Computed values

## In5PAs4 in Cm, neutral As vacancy (site 1 of 4), 30-atom cell
PBEsol results
remark: doubtful
net spin moment of the cell: 0.251 μB
largest spin moment on one atom: 0.026 μB

## Bi3AlO6 in R3, Ge substituting for Bi (site 3 of 3), substitution level 1/9
HSE06@PBE results
calculated widest gap near the Fermi level: 2.173 eV
calculated gap between filled and empty levels: 1.207 eV
net spin moment of the cell: 1 μB
largest spin moment on one atom: 0.188 μB

## Sn2CdSeTe2 in P21/m
PBE results
volume: 29.6 Å³/atom

## α-NaFeO2 in R-3m, (11-20) surface, 7.6 Å film
r2SCAN results
remark: not the ground state
electron affinity: 3.35 eV